First-principles data

CoSi2(111) on top of Sc5Si3(0001) by r2SCAN+rVV10 => work of separation 2.78 J m-2, smallest cross-interface atomic separation 2.52 angstrom, contact potential difference Φ(CoSi2) − Φ(Sc5Si3) 2.72 eV